Computed values

DFT-HSE06 gives SmH3 in P-3c1 a undoped Seebeck coefficient with scattering by density of states (300 K) of 254 μV/K, a undoped Seebeck coefficient with scattering by density of states (600 K) of 146 μV/K and a undoped Seebeck coefficient with scattering by density of states (900 K) of 107 μV/K.
r²SCAN + spin-orbit coupling gives BaLaAgTe<sub>2</sub>Se in Cmcm a undoped Seebeck coefficient with scattering by density of states (600 K) of -404 μV/K and a undoped Seebeck coefficient with scattering by density of states (900 K) of -357 μV/K.